Formula & Space group & Theory & Result \\
\hline
Rb$_{2}$AcNpTe$_{4}$ & #10 & r²SCAN+rVV10 & average QTAIM atomic volume of Rb 30.3 Å³; average QTAIM atomic volume of Ac 27.5 Å³; average QTAIM atomic volume of Np 24.8 Å³; average QTAIM atomic volume of Te 53.6 Å³ \\
YScMg$_{14}$ & #123 & DFT (r2SCAN) & average QTAIM atomic volume of Y 23.9 Å³; average QTAIM atomic volume of Sc 19.3 Å³; average QTAIM atomic volume of Mg 23.4 Å³ \\
K$_{2}$CuPu$_{3}$O$_{12}$ & #2 & r²SCAN+U & average QTAIM atomic volume of K 21.0 Å³; average QTAIM atomic volume of Cu 10.1 Å³; average QTAIM atomic volume of Pu 13.6 Å³; average QTAIM atomic volume of O 14.9 Å³ \\
LaYCo$_{2}$O$_{6}$ & #26 & r²SCAN+U & average QTAIM atomic volume of La 16.4 Å³; average QTAIM atomic volume of Y 11.8 Å³; average QTAIM atomic volume of Co 7.2 Å³; average QTAIM atomic volume of O 10.7 Å³ \\
Cs$_{2}$NaAl$_{3}$F$_{12}$ & #166 & DFT (r2SCAN) & average QTAIM atomic volume of Cs 35.5 Å³; average QTAIM atomic volume of Na 7.9 Å³; average QTAIM atomic volume of Al 3.0 Å³; average QTAIM atomic volume of F 14.3 Å³ \\
Na$_{4}$BaBi$_{2}$ & #166 & r²SCAN+rVV10 & average QTAIM atomic volume of Na 12.1 Å³; average QTAIM atomic volume of Ba 32.8 Å³; average QTAIM atomic volume of Bi 73.4 Å³ \\
Hg3ZrSe2F6 & P-3m1 & DFT (r2SCAN) & average QTAIM atomic volume of Hg 23.7 Å³; average QTAIM atomic volume of Zr 9.9 Å³; average QTAIM atomic volume of Se 29.1 Å³; average QTAIM atomic volume of F 15.7 Å³ \\
AgUO$_{2}$(AsO$_{4}$) & #2 & DFT (r2SCAN) & average QTAIM atomic volume of Ag 20.5 Å³; average QTAIM atomic volume of U 15.0 Å³; average QTAIM atomic volume of As 7.9 Å³; average QTAIM atomic volume of O 16.6 Å³ \\
Bi$_{2}$MgCoO$_{6}$ & #14 & r²SCAN+U & average QTAIM atomic volume of Bi 15.7 Å³; average QTAIM atomic volume of Mg 4.5 Å³; average QTAIM atomic volume of Co 7.0 Å³; average QTAIM atomic volume of O 11.8 Å³ \\
Y2AgGe2 & C2/m & DFT (r2SCAN) & average QTAIM atomic volume of Y 17.2 Å³; average QTAIM atomic volume of Ag 21.8 Å³; average QTAIM atomic volume of Ge 25.9 Å³ \\
Y$_{2}$PdPt$_{2}$ & #127 & DFT (r2SCAN) & average QTAIM atomic volume of Y 14.3 Å³; average QTAIM atomic volume of Pd 24.3 Å³; average QTAIM atomic volume of Pt 25.4 Å³ \\
CsSmTiS$_{4}$ & #11 & r²SCAN+rVV10 & average QTAIM atomic volume of Cs 38.9 Å³; average QTAIM atomic volume of Sm 18.2 Å³; average QTAIM atomic volume of Ti 9.8 Å³; average QTAIM atomic volume of S 32.8 Å³ \\
K$_{4}$Mn$_{3}$F$_{12}$ & #141 & r²SCAN+U & average QTAIM atomic volume of K 19.1 Å³; average QTAIM atomic volume of Mn 8.1 Å³; average QTAIM atomic volume of F 15.2 Å³ \\
Y2TiRh4P3 & P-4m2 & DFT (r2SCAN) & average QTAIM atomic volume of Y 14.4 Å³; average QTAIM atomic volume of Ti 10.3 Å³; average QTAIM atomic volume of Rh 18.3 Å³; average QTAIM atomic volume of P 16.8 Å³ \\
MnPdAuZn & #119 & DFT (r2SCAN) & average QTAIM atomic volume of Mn 11.1 Å³; average QTAIM atomic volume of Pd 17.2 Å³; average QTAIM atomic volume of Au 20.0 Å³; average QTAIM atomic volume of Zn 12.0 Å³ \\
Ca$_{8}$Ni$_{2}$Ag & #2 & DFT (r2SCAN) & average QTAIM atomic volume of Ca 23.0 Å³; average QTAIM atomic volume of Ni 50.4 Å³; average QTAIM atomic volume of Ag 62.0 Å³ \\
Y$_{2}$Cu$_{7}$ & #166 & DFT (r2SCAN) & average QTAIM atomic volume of Y 15.4 Å³; average QTAIM atomic volume of Cu 15.2 Å³ \\
Ti$_{6}$Fe$_{5}$Ru & #71 & DFT (r2SCAN) & average QTAIM atomic volume of Ti 9.4 Å³; average QTAIM atomic volume of Fe 16.0 Å³; average QTAIM atomic volume of Ru 19.9 Å³ \\
Pd$_{5}$Cu & #12 & DFT (r2SCAN) & average QTAIM atomic volume of Pd 15.1 Å³; average QTAIM atomic volume of Cu 11.3 Å³ \\
Rb3AlF6 & C2/m & DFT (r2SCAN) & average QTAIM atomic volume of Rb 25.4 Å³; average QTAIM atomic volume of Al 3.0 Å³; average QTAIM atomic volume of F 15.7 Å³ \\
Sc$_{4}$AgAl$_{12}$ & #229 & DFT (r2SCAN) & average QTAIM atomic volume of Sc 12.2 Å³; average QTAIM atomic volume of Ag 30.5 Å³; average QTAIM atomic volume of Al 18.3 Å³ \\
Cd$_{7}$(HPO$_{4}$)$_{2}$(PO$_{4}$)$_{2}$(SeO$_{3}$)$_{2}$ & #14 & DFT (r2SCAN) & average QTAIM atomic volume of Cd 15.1 Å³; average QTAIM atomic volume of H 1.4 Å³; average QTAIM atomic volume of P 2.8 Å³; average QTAIM atomic volume of Se 16.5 Å³; average QTAIM atomic volume of O 15.2 Å³ \\
CaY$_{5}$Al$_{3}$ & #193 & DFT (r2SCAN) & average QTAIM atomic volume of Ca 16.1 Å³; average QTAIM atomic volume of Y 20.4 Å³; average QTAIM atomic volume of Al 41.3 Å³ \\
Ni$_{3}$PdO & #221 & DFT (r2SCAN) & average QTAIM atomic volume of Ni 10.3 Å³; average QTAIM atomic volume of Pd 17.2 Å³; average QTAIM atomic volume of O 7.5 Å³ \\